Simulation summary

When Ti4NbN4 (titanium niobium nitride) (space group I4/m) is calculated with DFT-LDA, the N(E) within ~0.2 eV of EF is 0.488 states/eV per atom. We ran GGA-PBEsol on the Y-Ag compound YAg (space group Cmcm) and found that its N(E) within ~0.2 eV of EF is 0.907 states/eV per atom and its ⟨vF⟩ is 3.113 10⁵ m/s. When V3Al (space group Pm-3n) (+1% biaxial strain in the (001) plane) is calculated with GGA-PBEsol, the N(E) within ~0.2 eV of EF is 1.644 states/eV per atom and the mean in-plane stress (negative in compression) is -0.401 GPa. When CoGe (cobalt germanide) (space group P6/mmm) is calculated with AM05, the N(E) within ~0.2 eV of EF is 0.473 states/eV per atom. We ran DFT-LDA on Ti3Nb3Ge2Si (space group P-62m) and found that its N(E) within ~0.2 eV of EF is 0.806 states/eV per atom. We ran GGA-PBEsol on CaCoSb2 (calcium cobalt antimonide) (space group P4/nmm) (at a pressure of 6 GPa) and found that its N(E) within ~0.2 eV of EF is 0.540 states/eV per atom, its spin polarization near the Fermi level is 12.71 % and its largest on-site spin moment is 0.534 μB. We ran PBEsol+SOC on the U-Ni-Al compound UNi2Al3 (space group P6/mmm) (remark: not the ground state; doubtful) and found that its N(E) within ~0.2 eV of EF is 1.189 states/eV per atom, its largest on-site spin moment is 1.002 μB and its largest orbital moment magnitude on any atom is 1.384 μB. When In2Bi3Sb (indium bismuth antimonide) (space group P-6m2) is calculated with DFT-LDA (remark: doubtful: the k-mesh, or the interpolation on it, may be too coarse), the N(E) within ~0.2 eV of EF is 0.542 states/eV per atom. When the Zr-Cr-Fe compound Zr4CrFe3 (space group P4/mmm) is calculated with GGA-PBEsol, the N(E) within ~0.2 eV of EF is 0.718 states/eV per atom, the spin polarization near the Fermi level is -36.58 % and the largest on-site spin moment is 1.354 μB. When Rh3Zn2Sb (space group P-3m1) (-1.6% uniaxial strain along [11-20]) is calculated with LAK, the N(E) within ~0.2 eV of EF is 0.372 states/eV per atom. We ran BLYP on ordered W0.5Mo0.5PAs (space group Cm) (biaxial ε∥ = +1.5%, (010) plane) and found that its N(E) within ~0.2 eV of EF is 0.175 states/eV per atom. When rock-salt GaTe is calculated with GGA-PBEsol, the N(E) within ~0.2 eV of EF is 0.376 states/eV per atom and the ⟨vF⟩ is 12.08 10⁵ m/s. When RbPrSe2 (rubidium praseodymium selenide) (space group R-3m) (biaxial ε∥ = +0.8%, (10-10) plane) is calculated with PBEsol+SOC, the N(E) within ~0.2 eV of EF is 2.143 states/eV per atom, the largest on-site spin moment is 1.894 μB and the largest orbital moment magnitude on any atom is 1.848 μB. We ran GFN1-xTB (tight binding) on ordered Ge0.5Si3.5C (space group Imm2) and found that its N(E) within ~0.2 eV of EF is 0.064 states/eV per atom. When CsCl-type FeSi (uniaxially strained by -1.5% along [001], zero transverse strain) is calculated with GGA-PBEsol, the N(E) within ~0.2 eV of EF is 0.351 states/eV per atom, the strain energy per atom is 3.679 meV atom⁻¹ and the uniaxial stress (tension positive) is -7.639 GPa. We ran r²SCAN on La3Si2C2 (space group I4/mmm) and found that its N(E) within ~0.2 eV of EF is 0.653 states/eV per atom, its GH is 31.73 GPa, its Young's modulus (Voigt–Reuss–Hill average) is 83.64 GPa, its c11 is 127.6 GPa, its c12 is 73.62 GPa and its c13 is 37.21 GPa. When ordered Ge0.5Sn0.5ZrC (space group I-4m2) is calculated with DFT-LDA, the N(E) within ~0.2 eV of EF is 0.534 states/eV per atom. When Ti3Te4 (space group R-3m) is calculated with rVV10, the N(E) within ~0.2 eV of EF is 0.912 states/eV per atom. When the V-Mn compound V5Mn3 (space group P4/mmm) is calculated with GGA-PBEsol, the N(E) within ~0.2 eV of EF is 0.434 states/eV per atom. When Nb3GaN (space group Cmcm) is calculated with HSEsol, the N(E) within ~0.2 eV of EF is 0.389 states/eV per atom. When CaTl2Bi2 (space group Cmcm) is calculated with HISS (remark: doubtful: it relaxed to a cell whose proportions differ from the given one's by over 8%), the N(E) within ~0.2 eV of EF is 0.356 states/eV per atom and the energy difference ΔE with respect to the P63/mmc phase is -41.61 meV atom⁻¹. When the Ni-Cd compound Ni3Cd (space group I4/mmm) (using the Ni3Zn cell parameters) is calculated with DFT-LDA, the N(E) within ~0.2 eV of EF is 1.143 states/eV per atom, the spin polarization near the Fermi level is -35.12 % and the largest on-site spin moment is 0.273 μB. We ran DFT-LDA on Nb2GaC (niobium gallium carbide) (space group R3m) and found that its N(E) within ~0.2 eV of EF is 0.378 states/eV per atom and its ⟨vF⟩ is 4.908 10⁵ m/s. When CaLi2Al (space group P63/mmc) is calculated with GGA-PBEsol, the N(E) within ~0.2 eV of EF is 0.553 states/eV per atom. We ran GGA-PBEsol on the Co-Fe compound CoFe7 (space group Fm-3m) (remark: doubtful) and found that its N(E) within ~0.2 eV of EF is 1.482 states/eV per atom, its spin polarization near the Fermi level is -5.79 % and its largest on-site spin moment is 1.584 μB. We ran optB88-vdW on TiNbAs (space group P4/nmm) and found that its N(E) within ~0.2 eV of EF is 0.650 states/eV per atom. When Ta4Pd (space group I4/m) (at 2.5 GPa) is calculated with GGA-PBEsol, the N(E) within ~0.2 eV of EF is 0.880 states/eV per atom. When the Ta-Ni compound TaNi3 (space group Pm-3m) (using the TaRh3 cell parameters) is calculated with DFT-LDA, the N(E) within ~0.2 eV of EF is 2.309 states/eV per atom, the ⟨vF⟩ is 1.065 10⁵ m/s and the largest on-site spin moment is 0.000 μB. We ran DFT-LDA on ordered Hf1.5Zr0.5SiTe (space group P3m1) and found that its N(E) within ~0.2 eV of EF is 0.262 states/eV per atom. We ran HLE17 on the Hf-Ti-In compound Hf2Ti2In (space group Pmmm) (biaxial ε∥ = -1%, (001) plane) and found that its N(E) within ~0.2 eV of EF is 1.440 states/eV per atom. We ran r2SCAN+SOC on ordered PuAs0.75P0.25 (space group Pm-3m) and found that its N(E) within ~0.2 eV of EF is 1.355 states/eV per atom, its largest on-site spin moment is 4.772 μB and its largest orbital moment magnitude on any atom is 1.721 μB. We ran HSE12s on CaVCrB6 (space group Imm2) and found that its N(E) within ~0.2 eV of EF is 0.301 states/eV per atom.